| Crystal | Symmetry | Theory | Remark | net spin moment [μ_B/atom] | experimental value |
|---|---|---|---|---|---|
| K3FeO3 | C2/m, #12 | r2SCAN+U | - | 0.0 | - |
| Zr6Co16Si7 | Fm-3m | r2SCAN | - | 0.0 | - |
| HfMn2Ga5 | I4/mmm, #139 | r2SCAN | the magnetic order is undecided | 0.8 | - |
| zircon-type GdVO4 | - | r2SCAN+U | - | 0.0 | - |
| La3ScO6 | R-3 | r2SCAN | - | 0.0 | - |
| Zr9Ni11 | I4/m, #87 | r2SCAN | - | 0.0 | - |
| BaZn | Pm-3m, #221 | r2SCAN | - | 0.0 | - |
| Pd5Se2 | C2/c, #15 | r2SCAN | - | 0.0 | - |
| tetragonal spinel CdMn2O4 | - | r2SCAN | - | 0.0 | - |
| Li4Mn2Si3O10 | C2/c, #15 | r2SCAN+U | - | 0.0 | - |
| BaUS3 | Pnma | r2SCAN | - | 0.4 | - |
| Mn3P | I-4, #82 | r2SCAN | - | 0.0 | - |
| MnNiRhSn | F-43m | r2SCAN | - | 1.2 | MnNiRhSn (L2_1 Heusler, Fm-3m): saturation moment per atom 1.01 μB |
| Ag2GaBO4 | I-4 | r2SCAN | - | 0.0 | - |
| Nb4AlC3 MAX phase | - | r2SCAN | - | 0.0 | - |
| Ni2MnTe3 | P63/mmc, #194 | r2SCAN | - | 0.0 | - |